First-principles data

| crystal | symmetry | system | method | result |
|---|---|---|---|---|
| Z-phase CrTaN | P4/nmm | - | DFT-LDA | electronic DOS in a window of about ±0.2 eV centered on the Fermi energy 0.360 states/eV per atom; G_H 189.8 GPa; VRH Young's modulus 481.1 GPa; c11 643.4 GPa; c12 291.2 GPa; c13 162.0 GPa |
| Au3AgZn4 | R-3m | +3.38% shear strain between [0001] and [11-20] | r2SCAN+D3(BJ)-ATM+SOC | electronic DOS in a window of about ±0.2 eV centered on the Fermi energy 0.232 states/eV per atom |